Calculations on the etch step (*O)2SiF2 + HCl(g) → (*O)SiClF2 + *OH (HCl breaking the Si-O back bond; once the site has reacted with 1 HF) on a-SiO2 with 4.1 F atoms/nm² (at the Si atom initially bonded to two F (1.56, 1.57 Å) and two O (1.60, 1.60 Å), 1.60 Å bond cleaved, 1.45 nm² surface cell) with r²SCAN+rVV10 (remark: one patch of a glass that a learned potential made; one site of one small amorphous model; the surface is metastable, as it has a lower form; charges from the smooth valence density) yield a net Bader charge on the O atom involved in the reaction at the transition state of -1.56 e, a net Bader charge on the Si atom involved in the reaction at the transition state of 3.24 e, a net Bader charge on the Cl atom involved in the reaction at the transition state of -0.66 e and a net Bader charge on the H atom involved in the reaction at the transition state of 0.64 e.
Calculations on the band of the bend of SiH bonded to two Ge and Si (the higher in wavenumber of 2 such; one mode per cell) at the reacting site after the step SiH2* → SiH* + H* (bridging neighbouring atoms of two dimers in one row (Ge and Ge)) on otherwise clean Si(001)-2×1 (2.4 nm² cell) with r²SCAN+rVV10 (remark: the product may have lower forms) yield a ν̃_harm of 619 cm⁻¹ and a harmonic vibrational frequency upon H-to-D isotopic substitution of 460 cm⁻¹.
With rev-vdW-DF2, we obtain for SiH2Cl2 adsorbed on silicon-terminated CoSi2(111) with a precoverage of 3.4 ethylcyclopentadienyl per nm² (in-plane cell area 1.49 nm²) (remark: this method missed its lab check on clean surfaces; the layer has a lower arrangement that the search missed) a surface binding energy of the adsorbate, Eb (negative if bound) of -0.39 eV.
Calculations on the reaction N-GaMe2* + NH3 + NH3 → N-GaMe(NH2)* + CH4 + NH3 (co-reactant's ligand exchange; following N-H* + GaMe3 → N-GaMe2* + CH4; the grafted Ga is bonded to one N and one NH2 of the surface) on β-Si3N4(0001) with 6.0 NH2 and 6.0 NH per nm² (1.50 nm² cell) with RPBE//r²SCAN+rVV10 (remark: r2SCAN+rVV10 missed its lab check on barriers) yield a barrier height ΔE‡ referenced to the adsorbed reactant state of 1.40 eV, a transition state energy ETS referenced to the non-interacting reactants of 1.20 eV and a reverse barrier height measured from the adsorbed product state of 1.91 eV.
Calculations on the cadmium-scandium pair (CdGa–ScGa) in gallium mononitride (GaN) (charge 0, spin 1/2, about Cs symmetry, nucleus: N with 3 Ga at 1.95 Å and 1 Cd at 2.28 Å, with the most spin) with PBEsol on HSE06 geometries yield an a_iso(¹⁴N) of 9.07 MHz, a ¹⁴N dipolar HFCC A_dip (A∥ = A_iso + 2A_dip) of 13.7 MHz, a ¹⁴N nuclear quadrupole coupling constant of 1.37 MHz and a N↑ − N↓ in the atom's Voronoi cell of 0.289 electrons.
Calculations on randomly placed In atoms on Mo sites in Mo in Im-3m (3.0 per 100 lattice sites) with GGA-PBEsol yield a root mean square deviation (RMSD) of atomic positions from the lattice sites of 0.04 Å and a largest principal strain against the perfect crystal at equal volume, in any cell, uncertain by up to 2 points of 0.1 %.
With PBEsol on HSE06 geometries, we obtain for interstitial H (charge -1; 3.1 Å into the amorphous ZrO2 from the interface; nearest its centre are H at 0.0 Å, Zr at 2.0 Å and Zr at 2.1 Å) in a stack of non-crystalline ZrO2 layer over a non-crystalline SiO2 underlayer (remark: atoms' shifts narrowly missed their lab check; one small model of the interface) an initial-state Zr 3d XPS shift produced by the defect at a single atomic site 3.8 Å from its center of -0.20 eV.
With transition-state theory on r²SCAN+rVV10, we obtain for the reaction Ta-N + CH3OH → Ta-OCH3 + H-N of one molecule with one Ta-N bond in vitreous Ta3N5 (local geometry of one bond selected for a low transition state: length 1.98 Å, Ta–N–Ta angles involving it 95° and 159°, 5 N nearest neighbours at the attacked Ta, 3 Ta at the leaving N) (remark: not checked against measurements; a learned potential made the glass; other bonds change too; the search is unsure in glasses with a metal; includes the molecule's move from another atom, where it may react more easily; the attacked bond doesn't fully break; no tunnelling or back reaction) a lg k at 400 °C (rate constant k in s⁻¹, reactant molecule already beside the bond) of 10.0 and a lg k at 900 °C (rate constant k in s⁻¹, reactant molecule already beside the bond) of 11.5.
With LAK on r²SCAN geometries, we obtain for an O atom (bonded to 3 Ga; 2.99 Å from the defect) at interstitial H (charge -1; as a hydroxyl; nearest metals Ga at 2.4 Å, Ga at 2.6 Å, Zn at 2.6 Å, Ga at 2.7 Å and Zn at 2.9 Å) in amorphous gallium zinc oxide with an atomic Ga:Zn ratio of 5:1 (remark: such values missed their lab check; a learned potential made the glass; metals trap two of the electrons; includes a lasting rearrangement of the glass) a nuclear quadrupole coupling constant C_Q of ¹⁷O of 5.74 MHz.
With PBE0-D3(BJ)/SMD//B3LYP-D4, we obtain for the aqueous-phase Si-C oxidation of Si(OH)F2-CH2SiH3 (cluster model of either SiC or SiCO) by HO2⁻ (stepwise oxidative pathway, 1 M etchant, 3 added explicit waters) (remark: this method missed its lab check; the change with temperature is unreliable; B3LYP-D4 and ωB97M-V disagree, so the saddle may be misplaced) a log10(k_Eyring/s⁻¹) per bond at 80 °C with 1 mol/L etchant of -1.7.
Calculations on the gas-phase reaction MoCp2 + Si(NH2)(OSiH3)3 → MoH(NHSi(OSiH3)3)Cp2 (second reactant: a molecular model of an amino group on oxide; surface modeled: silicon oxynitride) with transition-state theory with Eckart tunneling on ωB97M-V//ωB97X-D3(BJ) (remark: not checked against measurements; needs a change of spin, so may be far slower; another path, which needs no crossing of spins, may set the rate) yield a log₁₀ reaction probability per collision (100 °C, singlet surface, high-pressure limit) of -14.3, a log₁₀ reaction probability per collision (200 °C, singlet surface, high-pressure limit) of -13.2, a log₁₀ reaction probability per collision (300 °C, singlet surface, high-pressure limit) of -12.3 and a log₁₀ reaction probability per collision (400 °C, singlet surface, high-pressure limit) of -11.7.
With PBE0-D3(BJ) on r²SCAN+rVV10 geometries, we obtain for the reaction Si-N + HBr → Si-Br + H-N of one molecule with one Si-N bond in silicon-rich hydrogenated amorphous silicon nitride (SiN:H) with 13% H (modelled as Si52N56H16) (at one 1.78 Å bond picked for a low transition state, with the attacked Si bonded to 3 N and 1 Si, and the leaving N to 3 Si at angles of 103° and 113° to the bond) (remark: barely checked against measurements; the glass is a bond-switching model; probably about 0.2 eV too low, to judge by coupled cluster on molecules; the attacked bond doesn't fully break) a reaction barrier measured from the free molecule and the empty glass of -0.41 eV.
With ωB97X-D3(BJ), we obtain for the gas-phase reaction Hf(CH3O)3Cp + cyclo[NHSiH2NHSiH2] → Hf(NHSiH2NHSiH2OCH3)(CH3O)2Cp (second reactant: a molecular model of a silazane ring of two Si; surface modeled: silicon nitride) (remark: the new group bends back onto the metal, which a surface may not allow) a distance in the product between the formerly bonded Hf and O atoms of 4.96 Å, a Mayer bond index for the cleaved Hf-O bond in the product of 0.00, a newly formed Hf–N bond distance in the product of 2.11 Å, a MBO(Hf–N) for the new bond in the product of 0.90, a newly formed Si–O bond distance in the product of 1.66 Å and a MBO(Si–O) for the new bond in the product of 1.11.
Calculations on N at the coincidence interface of Rh(111) with TiN(001) (one solute atom per 1.00 nm², matched at 16:11 surface cells, rotated by 4.3°, TiN strained by 2.4% and -0.8%) with RPBE (remark: the same calculation in r2SCAN missed its lab check; an idealized interface, with no sites tried inside the TiN) yield a Rice-Wang change in cleavage work per impurity atom (negative when embrittling), impurity left on the Rh side of the cleaved interface of -1.03 eV.
With r²SCAN, we obtain for an O atom (bonded to 2 Ga; 3.86 Å from the defect) at interstitial H (charge +1; as a hydroxyl; nearest metals Ga at 2.5 Å, Ga at 2.6 Å, In at 2.7 Å, Ga at 3.2 Å and Ga at 3.4 Å) in amorphous indium gallium oxide with an atomic In:Ga ratio of 1:5 (remark: such values missed their lab check; a learned potential made the glass; includes a lasting rearrangement of the glass) a nuclear quadrupole coupling constant C_Q of ¹⁷O of -7.47 MHz and an EFG tensor asymmetry of 0.12.
Calculations on carbon replacing oxygen (CO) in alpha-aluminum(III) oxide (net magnetization 0 μB (q = +4), 1 μB (q = +3)) with r²SCAN (remark: it has rearranged away from the named sites; the same atoms are lower as another defect; an unsure charge correction; such barriers missed their lab check, and real ones can be far lower) yield a height of the crossing point above the initial-state minimum in the configuration coordinate diagram, hole capture at q = +3 of 0.16 eV and a hole capture barrier from Marcus theory (initial charge state +3) of 0.17 eV.